DFT results

## MgHg3Te4 (space group Amm2), on the lattice of CdHg3Te4
revPBE0 results
theoretical band gap: 1.10 eV